Computed values

- corundum (alumina), Rh in an interstitial position, charge +2, spin 1/2, about Ci symmetry, nucleus: Al with 6 O at 1.81 to 2.08 Å, 2.86 Å from the atom with the most spin, mean of 2 alike: HSE (remark: the isotropic part lacks core polarization) smallest-magnitude principal component of A(²⁷Al) -0.46 MHz, intermediate-magnitude principal value of the ²⁷Al hyperfine tensor -2.20 MHz, principal ²⁷Al hyperfine coupling of largest magnitude -2.43 MHz
- wurtzite aluminum nitride, complex formed by a S atom occupying a N lattice site and a Li atom occupying an Al lattice site, charge +2, spin 3/2, about C3v symmetry, nucleus: Al with 4 N at 1.85 to 1.94 Å and 1 Li at 2.58 Å, 1.94 Å from the atom with the most spin, mean of 3 alike: HSE (remark: the ground state is unsure; the isotropic part lacks core polarization) smallest-magnitude principal component of A(²⁷Al) -5.88 MHz, intermediate-magnitude principal value of the ²⁷Al hyperfine tensor -8.44 MHz, principal ²⁷Al hyperfine coupling of largest magnitude -8.55 MHz